DFT results

crystal; method; remark; formation energy when neutral (from hcp Co, bcc Mo and solid Se) [eV]
vacancy–substitutional complex V_Se–Co_Mo in a freestanding 2H-MoSe2 sheet; r²SCAN+rVV10; not checked against measurements; 4.73